DFT results

MoO2Cl2(ads) → MoO2Cl(ads) + Cl(ads) on MoSi2(112) (tetragonal, Si termination, H precoverage 7.3 nm⁻²), 1.24 nm² cell by rev-vdW-DF2 (remark: the surface itself rearranges; the layer rearranges into a higher form than its reference, and a lower one may exist) → length of the breaking Mo-Cl bond in the transition state 3.38 Å, modulus of the imaginary harmonic frequency of the transition structure on a rigid slab 12 cm-1, net Bader charge of the adsorbate at the transition state -2.91 e